DFT results

According to ωB97M-V//ωB97X-D3(BJ), the gas-phase dissociation SiCl3(NHMe)⁻ → SiCl2(NHMe) + Cl⁻ (remark: not checked against measurements) has a 0 K dissociation energy of 1.51 eV.

According to optB88-vdW//rev-vdW-DF2, SiClI$_{3}$ on tetragonal WSi$_{2}$(112) with Si termination (remark: the same calculation in rev-vdW-DF2 missed its lab check; an adsorbate has partly split) has an adsorbate binding energy (negative = attractive) of -1.29 eV and a formation energy referenced to gas-phase HCl, SiH$_{4}$, HI and H$_{2}$ of -4.13 eV.

At the rev-vdW-DF2 level, O adatom on the Mo(110) surface with an initial N(CH$_{3}$)$_{2}$ areal density of 4.5 nm⁻² (1.12 nm² cell) shows a d(O_ads–Mo_surf), shortest of 2.02 Å.

According to transition-state theory on HSE06-D3(BJ)//r²SCAN+rVV10, the reaction NH2* + OctSH → C8H17S* + NH3 (OctSH = 1-octanethiol) on amorphous Si3N4 with 4.3 NH2 and 4.3 NH per nm² (2.33 nm² cell, gas at 10 Pa) (remark: r2SCAN+rVV10 missed its lab check on sticking probabilities; its edge-sharing tetrahedra may be unusually reactive; one patch of a glass that a learned potential made; the slab has a lower form) has an Arrhenius activation energy of the reaction from the adsorbed state at 250 °C of 1.16 eV, a log10 of the surface reaction rate constant relative to the adsorbed state, k in s⁻¹, T = 250 °C of 0.7, a log10 k$_{r}$ (reverse reaction, k$_{r}$ in s⁻¹) at 250 °C of 0.7 and a log10 of the reaction probability per surface collision at 250 °C of -8.0.